Calculated properties

## NH4Ni(HCO2)Cl2 (space group C2/c)
r²SCAN+U+rVV10 results
average on-site force constant of N: 1019 N/m
average on-site force constant of H: 248 N/m
average on-site force constant of Ni: 152 N/m
average on-site force constant of C: 925 N/m
average on-site force constant of O: 435 N/m
average on-site force constant of Cl: 74 N/m

## zircon-type BNbO4
DFT (r2SCAN) results
E_hull: 0.0 meV atom⁻¹
crystal binding energy relative to isolated atoms: 6.80 eV/atom
D_calc: 5.23 g/cc
measured: density = 5.27 g/cm³ (zircon type, X-ray density)

## MgS (space group F-43m)
DFT (r2SCAN) results
mean polar LO phonon energy: 54 meV

## Ba3Y2O6 (space group I4/mmm), holes
r²SCAN+SOC results
maximum power factor divided by relaxation time at 300 K: 8.2 ×10¹⁰ W/(m K² s)
maximum power factor divided by relaxation time at 600 K: 27 ×10¹⁰ W/(m K² s)
maximum power factor divided by relaxation time at 900 K: 40 ×10¹⁰ W/(m K² s)

## triclinic K2Co(SeO4)2·2H2O (space group P-1)
r²SCAN+U results
square root of the per-axis mean-square displacement (MSD) of K at 0 K: 0.064 Å
square root of the per-axis mean-square displacement (MSD) of Co at 0 K: 0.045 Å
square root of the per-axis mean-square displacement (MSD) of H at 0 K: 0.142 Å
square root of the per-axis mean-square displacement (MSD) of Se at 0 K: 0.041 Å
square root of the per-axis mean-square displacement (MSD) of O at 0 K: 0.068 Å

## monoclinic Ba3Ca2Ge2N6 (space group C2/c)
DFT (r2SCAN) results
vibrational frequency with the highest IR intensity: 647 cm^-1
band strength A of the most intense IR absorption: 2361 km/mol
sum of IR intensities: 13041 km/mol
highest polar longitudinal optical phonon frequency: 740 cm^-1

## rhombohedral AlLu3O6 (space group R-3), free carriers (electrons)
HSE06+SOC results
Seebeck coefficient at 300 K and a carrier concentration of 1e+18 cm⁻³: -374 μV K⁻¹
Seebeck coefficient at 300 K and a carrier concentration of 1e+19 cm⁻³: -186 μV K⁻¹
Seebeck coefficient at 300 K and a carrier concentration of 1e+20 cm⁻³: -57 μV K⁻¹

## Ca3GeSi2O9 (space group P-1)
DFT (r2SCAN) results
electron Fröhlich coupling constant: 2.37
electron polaron binding energy: 161 meV
e⁻ polaron eff. mass: 0.82 m_0
Fröhlich polaron coupling constant for holes: 8.29
mean polar LO phonon energy: 66 meV